lone Ir adatom on stepped Pt(111) at the B step (triangular microfacet) by transition-state theory on r2SCAN+rVV10 with PBEsol's prefactor (remark: this method missed its lab check on barriers; functionals disagree on its spin; the slab's magnetism may be an artefact) => rate per path of descending the step by a hop (25 °C) 3.2 s⁻¹, rate per path of descending the step by a hop (100 °C) 800 s⁻¹, rate per path of descending the step by a hop (250 °C) 430000 s⁻¹, rate per path of descending the step by a hop (400 °C) 1.4e+07 s⁻¹